YSc2InN4 (#123), (001) in-plane biaxial strain of +2% | DFT-PBEsol (remark: doubtful: the gap is so narrow that the bands may be crossed or inverted) | calculated smallest direct gap 0.116 eV